Calculated properties

PET-MAD-S 1.6 (machine-learned potential) gives As6Mo2TaW (Cm) a V/N of 18.1 A^3/atom. HSE06@PBE predicts that a 2D form of As2Se3 has a CBM depth below vacuum of 3.47 eV.